r2SCAN on HSE06 geometries gives the C-Ti pair (C_Si–Ti_Si) in 4H-SiC (space group P6_3mc, #186) (4H polytype, charge -1, spin 1/2, on the quasi-cubic site of Si and the quasi-cubic site of Si, about C1 symmetry, nucleus: C with 4 C at 1.60 to 1.68 Å, part of the defect, 3.1 Å from the atom with the most spin) (remark: in a test radical the isotropic part was over 25% off the all-electron value) an isotropic ¹³C hyperfine coupling constant of 108 MHz and a b(¹³C) (where A∥ = a + 2b) of 1.99 MHz. DFT-HSE06 predicts that the As-C pair (As_C–C_i) in cubic diamond (C) (charge +2, spin 1/2, about Cs symmetry, nucleus: C with 4 C at 1.52 to 1.55 Å, 2.29 Å from the atom with the most spin, mean of 2 alike) has an isotropic ¹³C hyperfine coupling constant of 30.8 MHz, a b(¹³C) (where A∥ = a + 2b) of 5.10 MHz, a spin density integrated over the atom's Voronoi cell of 0.037 electrons, a N_s↑ − N_s↓ in the atom's PAW sphere of 0.005 electrons and a N_p↑ − N_p↓ in the atom's PAW sphere of 0.024 electrons.